First-principles data

optB88-vdW//rev-vdW-DF2 predicts that the reaction CoCp2(g) → Co(s) + 5/3 C6H6(g) (remark: this method missed its lab check, putting depositions too far uphill) has an electronic reaction energy of -1.88 eV, a reaction free energy with each gas at 1 bar (200 °C) of -2.15 eV, a reaction free energy with each gas at 1 bar (300 °C) of -2.21 eV and a reaction free energy with each gas at 1 bar (400 °C) of -2.27 eV. DFT-r2SCAN gives an In atom (bonded to 6 O; to 5 O without the defect; 3.77 Å from the defect) at interstitial H (charge -1; as H on metal; nearest metals Ga at 1.8 Å, In at 1.9 Å, Ga at 2.8 Å, Ga at 3.0 Å and Zn at 3.2 Å) in amorphous InGaZnO_x (In/Ga/Zn molar ratio 1/4/1) (remark: such values missed their lab check, which had only other elements; a learned potential made the glass; usually not the lowest form at this charge) a quadrupole coupling C_Q of ¹¹⁵In of 426 MHz and a field-gradient asymmetry η of 0.39. LAK on r²SCAN geometries predicts that an O atom (bonded to 2 In and 2 Zn; 3.39 Å from the defect) at an O vacancy with one H 3.1 Å away (charge -1; as H on metal; the missing O was bonded to 1 Ga and 2 Zn; the metals nearest to the vacant site are Zn at 1.6 Å, Ga at 1.6 Å, Zn at 2.2 Å, Zn at 2.6 Å and In at 3.3 Å) in amorphous InGaZnO_x (In/Ga/Zn molar ratio 2/1/1) (remark: such values missed their lab check; a learned potential made the glass; the structure isn't a minimum in HSE06; it may ionize in a larger cell; metals trap two of the electrons, and in HSE06 such forms are almost never as stable as charge +1) has a quadrupole coupling C_Q of ¹⁷O of 2.04 MHz. DFT-r2SCAN gives Bi on Ge's site next to C on Ge's site in diamond-cubic Ge (Fd-3m) (net spin 1 μB at charge 0 and 0 μB at charge -1) (remark: one charge would lose its carrier to a band; this method missed its lab check) a transition level above valence band (0/-1) of 0.45 eV and a transition level below conduction band (0/-1) of -0.01 eV. LAK on r²SCAN geometries predicts that a Zn atom (bonded to 4 O and 1 H; to 4 O without the defect; 2.00 Å from the defect) at interstitial H (charge -1; as H on metal; nearest metals In at 1.9 Å, Zn at 2.0 Å, In at 2.2 Å, In at 3.2 Å and In at 3.2 Å) in amorphous In-Zn-O with In:Zn = 1:2 (remark: such values missed their lab check; a learned potential made the glass; usually not the lowest form at this charge) has a quadrupole coupling C_Q of ⁶⁷Zn of -19.5 MHz. DFT-PBEsol predicts that the band of the skeletal bend at W bonded to five F and O (mixed with the torsion of OH bonded to Si; one mode per cell) at the reacting site after the step O-SiMe3* + WF6 → O-WF5* + SiMe3F (earlier: SiMe3(NMe2) binds at O-H and loses NMe2 as HNMe2) on α-cristobalite SiO2(101) with 4.9 single silanols per nm² (1.6 nm² cell) (remark: not checked against measurements; the product may have lower forms; less sure, as it couples to atoms that were held) has an infrared intensity (per cell, field normal to the surface) of 0.1 km/mol. transition-state theory on ωB97M-V//r²SCAN+rVV10 predicts that the ligand transfer F* + B(CH3)3 → CH3* + BF(CH3)2, which hands CH3 to a top Al atom (originally bonded to 2 O and 2 F) on a-Al₂O₃ with 7.2 F/nm² (1.11 nm² cell) (remark: r2SCAN+rVV10 missed its lab check on barriers; one patch of a glass that a learned potential made; the products lie above the transition state; the surface is metastable, as it has a lower form) has a log10 of the rate of crossing the barrier in s⁻¹ (from the gas at 1 Torr, per free site, 150 °C) of -3.3, a log10 of the rate of crossing the barrier in s⁻¹ (from the gas at 1 Torr, per free site, 250 °C) of -2.7, a log10 of the rate of crossing the barrier in s⁻¹ (from the gas at 1 Torr, per free site, 350 °C) of -2.3, a log10 of the rate constant of crossing the barrier in s⁻¹ (from the adsorbed state, 150 °C) of 3.1, a log10 of the rate constant of crossing the barrier in s⁻¹ (from the adsorbed state, 250 °C) of 4.6 and a log10 of the rate constant of crossing the barrier in s⁻¹ (from the adsorbed state, 350 °C) of 5.6. DFT-HSE06 gives the Sc_Hf–La_Hf center in baddeleyite-type hafnia (charge -1, spin 1/2, about C1 symmetry, nucleus: Sc with 7 O at 2.03 to 2.63 Å, part of the defect, 2.04 Å from the atom with the most spin) (remark: not checked against measurements; this charge is never the stable one) a quadrupole coupling eQVzz/h of ⁴⁵Sc of 13.3 MHz and a field-gradient asymmetry η of 0.69. DFT-r2SCAN predicts that argon interstitial at the Lomer edge dislocation in Si (silicon) (Fd3̄m, no. 227) (Burgers vector 1/2⟨110⟩, line along ⟨110⟩, glide plane (001), core structure: 5/7 ring, one defect per 15.4 Å of line) (remark: the crystal between the cell's cores is strongly sheared) has a distance from Ar to its nearest atom (in the bulk, charge 0) of 2.55 Å, a Löwdin charge of Ar (in the bulk, charge 0) of 0.30 e and a relaxation volume (in the bulk, charge 0) of 25.0 Å³. transition-state theory on r²SCAN+rVV10 with PBEsol's prefactor predicts that one Zn adatom at the triangular-microfaceted B step of the Ti(0001) surface (remark: this method missed its lab check on barriers; the program warned about an electronic state; the prefactor is assumed, and may be tenfold off) has a rate per path of descending the step by exchange (25 °C) of 7.6e+07 s⁻¹, a rate per path of descending the step by exchange (100 °C) of 6.2e+08 s⁻¹, a rate per path of descending the step by exchange (250 °C) of 6.9e+09 s⁻¹ and a rate per path of descending the step by exchange (400 °C) of 2.6e+10 s⁻¹. DFT-PBEsol predicts that TiO₂:Y (rutile, 2 Y_Ti + 1 V_O in 8 f.u.) (lowest arrangement found, (110) film clamped to the lattice of IrO2, space group Cm, the ideal rutile cell's axes a ≤ b) (remark: not checked against measurements; the rutile cell may be better seen as another phase, as it has trigonal-prismatic sites; the rutile cell is partly reconstructed; for one orientation of the dopants) has a volume per formula unit of 34.07 Å³ and a largest deviation of a cell angle from 90° of 10.8 degrees. LAK on r²SCAN geometries predicts that C-substituted cubic BN (F-43m) ([C] = 1.3×10²¹ cm⁻³, 1.56% of B sites) (periodic array of neutral dopants, at the undoped r2SCAN lattice, site symmetry 3m, no spin-orbit coupling) (remark: not checked against measurements; other states lie between the host-like edges) has a calculated change in the band gap on doping (between the host-like band edges) of -0.068 eV. transition-state theory on rev-vdW-DF2//r²SCAN+rVV10 gives the ligand transfer F* + Hacac → acac* + HF, which hands acac to a top Ba atom (originally bonded to 7 F) on BaF₂(111) (1.48 nm² cell) (remark: r2SCAN+rVV10 missed its lab check on barriers; a lower path may exist; the products lie above the transition state) a log10 of the rate of crossing the barrier in s⁻¹ (from the gas at 1 Torr, per free site, 150 °C) of -1.7, a log10 of the rate of crossing the barrier in s⁻¹ (from the gas at 1 Torr, per free site, 250 °C) of -1.2, a log10 of the rate of crossing the barrier in s⁻¹ (from the gas at 1 Torr, per free site, 350 °C) of -0.8, a log10 of the rate constant of crossing the barrier in s⁻¹ (from the adsorbed state, 150 °C) of 3.6, a log10 of the rate constant of crossing the barrier in s⁻¹ (from the adsorbed state, 250 °C) of 5.5 and a log10 of the rate constant of crossing the barrier in s⁻¹ (from the adsorbed state, 350 °C) of 6.8. optB88-vdW//rev-vdW-DF2 gives CH₂CHCHC* → CHCHCHC* + H* on Pt(111) (remark: not checked against measurements) a reaction energy (each species adsorbed separately) of 0.26 eV. DFT-r2SCAN gives cleavage on the (311) plane of RuAl (Pm-3m) (cut between atomic planes 0.45 Å apart, with Ru outermost on one side and Al on the other) (remark: r2SCAN probably overstates the clean faces' magnetism) a rigid separation energy (at a rigid opening of 0.15 Å) of 0.147 J/m², a rigid separation energy (at a rigid opening of 0.3 Å) of 0.508 J/m², a rigid separation energy (at a rigid opening of 0.45 Å) of 0.990 J/m², a rigid separation energy (at a rigid opening of 0.6 Å) of 1.525 J/m², a rigid separation energy (at a rigid opening of 0.8 Å) of 2.238 J/m² and a rigid separation energy (at a rigid opening of 1.05 Å) of 3.049 J/m². HISS gives a C vacancy with added 2 H near the interface of SiO2 on the polar faces of 4H-SiC (3.8 Å into the 4H-SiC from interface 1, the Si face, (0001), of 4H-SiC against SiO2) (remark: one site in one model; not checked against measurements) a passivation reaction energy (negative if exothermic) exchanging atoms with H2 molecules (Fermi level at mid-gap of 4H-SiC) of -0.51 eV. LAK on r²SCAN geometries predicts that CdTe (F-43m) with Sb replacing 3.12% of the Te atoms (4.5×10²⁰ cm⁻³) (periodic array of neutral dopants, at the undoped r2SCAN+rVV10 lattice, no spin-orbit coupling) (remark: the same calculation in HSE06 missed its lab check) has a calculated change in the band gap (undoped host with as many holes in jellium) of 0.007 eV, a rise of the absorption edge (undoped host with as many holes in jellium) of 0.257 eV, an optical effective mass (undoped host with as many holes in jellium) of 0.622 m_e and a unscreened plasma energy (undoped host with as many holes in jellium) of 1.00 eV. r²SCAN+rVV10//rev-vdW-DF2 predicts that NHN* → N₂* + H* on Rh(100) (remark: not checked against measurements) has a reaction energy (each species adsorbed separately) of -0.41 eV. ωB97M-V/SMD//B3LYP-D4 with no outer waters and a literature proton hydration energy gives the aqueous [Ni(NH₃)(H₂O)₅]³⁺/²⁺ couple (remark: this method missed its lab check; the method's mean absolute error on like measurements is 0.49 V) a standard reduction potential vs SHE of 3.41 V. DFT-r2SCAN gives an O atom (bonded to 2 In and 2 Ga; 2.68 Å from the defect) at an O vacancy holding one H (charge -1; as H on metal; the missing O was bonded to 3 Ga; nearest metals Ga at 1.9 Å, Ga at 2.2 Å, Ga at 2.5 Å, Ga at 2.5 Å and Ga at 2.9 Å) in amorphous In-Ga-O with In:Ga = 1:2 (remark: such values missed their lab check; a learned potential made the glass; metals trap two of the electrons, and in HSE06 such forms are almost never as stable as charge +1; includes a lasting rearrangement of the glass) a quadrupole coupling C_Q of ¹⁷O of -1.94 MHz and a field-gradient asymmetry η of 0.40. PBEsol ΔSCF on r²SCAN+rVV10 geometries gives a surface Zr atom (bonded to 6 O, and to N of the adsorbate; 1.2 Å below the adsorbate-free surface's top heavy atom) beside the adsorbed product of the step O-Zr(C5H5)(NMe2)2* + O3 → O-Zr(C5H5)(NMe2)(NMeCH2-OOOH)* (earlier: ZrCp(NMe2)3 binds at O-H and loses NMe2 as HNMe2) on hydroxyl-covered monoclinic ZrO₂(1̄11) with a bridging OH density of 4.5 × 10¹⁴ cm⁻² (coverage 0.75 per nm²) (remark: its lab check passed, but had no case like this; the product may have lower forms; less sure for a transition metal in a compound) a core-level Zr 3d5/2 binding-energy shift (relative to the substrate's own line) of 0.18 eV. TASK on r²SCAN+rVV10 geometries predicts that a short-circuited W(110)/ZrO₂(001)/W(110) capacitor with a polar Pca2_1 film (8 cation planes thick, bcc W strained to fit the film, abrupt single-domain model, polarization counted from cubic fluorite, with 1/2 F added for each outermost cation at its top interface, at the top electrode) (remark: the same calculation in r2SCAN+rVV10 missed its lab check; includes any change in the interface's bonding) has a change in the electron barrier on polarization switching (pointing away from the electrode minus toward it) of -0.48 eV. optB86b-vdW on r²SCAN geometries predicts that the Ca_W defect in WSi₂ (tungsten disilicide) (I4/mmm, no. 139) (rich limits set by the pure elements or spontaneous vacancies, ignoring other compounds) (remark: not checked against measurements; may not be converged with the cell's size) has a solution energy (W-rich, Ca from bulk Ca) of 3.32 eV and a solution energy (Si-rich, Ca from bulk Ca) of 2.40 eV. ωB97X-D3(BJ) predicts that the gas-phase reaction MoOF4 + Si(NH2)(OSiH3)3 → MoO(NHSi(OSiH3)3)F3 + HF (second reactant: a molecular model of an amino group on oxide; surface modeled: silicon oxynitride) (remark: the new group bends back onto the metal, which a surface may not allow) has a reaction entropy at 298 K and 1 bar of -59.0 J/(mol K).